First-principles data

Task: estimate the DD-r²SCANH result for Na2CdSTe (P3m1) (+3.38% shear strain between [1-100] and [0001]).
Answer: calculated band gap 2.81 eV

Q: What does LDA give for YRhCoP2 (I-4m2) (remark: not the ground state)?
A: The volume is 14.0 Å³ per atom.

Task: estimate the r2SCAN result for ordered Sn0.3Si0.7 (I-4m2) (P = 1.5 GPa).
Answer: change in volume -1.917 %

Task: estimate the DSH result for CsKS (R-3m) (same cell size and shape as CsRbS).
Answer: calculated band gap 4.28 eV